Calculated properties

| compound | space group | case | theory | remark | result | measured |
|---|---|---|---|---|---|---|
| B32 LiAl | - | (110)-oriented surface, 11.2 Å thick | r²SCAN+D3(BJ) | doubtful: it includes the strain energy of another functional's geometry | surface energy 0.98 J/m² | - |
| trigonal AlIn$_{2}$Ga$_{9}$Se$_{3}$S$_{9}$ | P31m | - | LAK | doubtful: it includes the strain energy of another functional's geometry | energy of mixing from InGa3SeS3 and AlGa3SeS3 in the P3m1 structure -8.927 meV/atom | - |
| orthorhombic TlF | Pbcm | 2D sheet, 3 monolayers | HSE06@PBE | - | ionization energy 6.45 eV | - |
| monoclinic Ni$_{2}$Cu$_{3}$ | C2/m | - | PET-OMat-S (machine-learned potential) | - | lowest optical phonon at the zone centre (negative if imaginary) 172.2 cm⁻¹ | - |
| cubic RuAl$_{2}$Co | Fm$\bar{3}$m | (110)-oriented surface, 6.2 Å thick | DFT-PBEsol | - | surface energy 2.55 J/m² | - |
| Ga6TeS2Se3 | - | sheet | DFT (LDA) | doubtful: it includes the strain energy of another functional's geometry | energy of mixing from Ga2TeSe and Ga2SSe as such sheets -10.06 meV/atom | - |
| orthorhombic V₂RuCoGe₂ (100) | Pmn2₁ | 7.6 Å thick film | DFT (r2SCAN) | - | computed band gap 0.00 eV | - |
| monoclinic Sb$_{3}$GaSe$_{4}$Te$_{2}$ | Cm | 2D sheet, 2 monolayers | rev-vdW-DF2 | - | density of states within about 0.2 eV of the Fermi level 0.086 states/eV per atom | - |
| tetragonal HfO$_{2}$ | P4$_{2}$/nmc | (100)-oriented surface, 3.6 Å thick | DFT-PBE | doubtful: it includes the strain energy of another functional's geometry | surface energy 0.83 J/m² | - |
| Ga3P2As | Imm2 | (010) surface, 11.8 Å film | HSE06@PBE | - | computed band gap 1.66 eV | - |
| Ir | - | neutral interstitial O (O$_{\mathrm{i}}$), supercell of 27 atoms | DFT (r2SCAN) | - | density of states within about 0.4 eV of the Fermi level 0.923 states/eV per atom | - |
| Mn2AlSb | P21 | - | SevenNet-0 (machine-learned potential) | - | lowest optical phonon at the zone centre (negative if imaginary) 78.75 cm⁻¹ | - |
| monoclinic MoTe$_{2}$ | P2$_{1}$/m | 2D sheet, 1-layer slab | DFT (LDA) | doubtful: it includes the strain energy of another functional's geometry | formation energy -0.22 eV per atom | - |
| monoclinic W$_{3}$MoS$_{8}$ | Cm | 2D sheet, 1-layer slab | PBE+D3(BJ) | - | hole mass (harmonic mean over directions) 0.454 m_e | - |
| α-Ga$_{2}$O$_{3}$ | - | - | DFT (LDA) | - | lattice constant a 4.961 Å; lattice constant c 13.33 Å | a = 4.979, c = 13.429 Å (α (corundum type), 297 K, X-ray diffraction) |
| tetragonal AuTl$_{2}$ | I4/mcm | (101)-oriented surface, 6.7 Å thick | SevenNet-0 (machine-learned potential) | - | surface energy 0.21 J/m² | - |